DFT results

Q: What does r2SCAN+rVV10 give for a free-standing (011) slab of polar orthorhombic (Pca21) Hf0.5Zr0.5O2 with 8 cation layers (polar axis c, Hf and Zr in alternate planes, with 1 × (O replaced by NH) on each face per 37 Å² cell, faces named by its polarization as cut) (remark: not checked against measurements; the film left that phase as it relaxed, and what it became depends on the search)?
A: The average M–(μ_3-NH) bond length at the P+ surface is 2.26 Å, the average QTAIM charge of NH with 3 cation neighbors at the surface with positive polarization charge is -1.20 e, the average M–O_3c bond length on the positive polar face is 2.14 Å and the average q_Bader of O bound to 3 cations (P+ face) is -1.32 e.